Computed values

crystal  system  method  remark  ΔEf(min) + ΔEm(long-range) for charge state +2 [eV]
O-site vacancy in an amorphous InGaZnO4 model cooled at 3 K/ps  N = 168 atoms, sample 6, EF − E_CBM = 0, with respect to ½O2  r2SCAN  a learned potential made the glass; not checked against measurements  3.36